Computed values

Task: estimate the r2SCAN result for CuBiTe2 in No. 62.
Answer: magnetic moment 0.00 μB/atom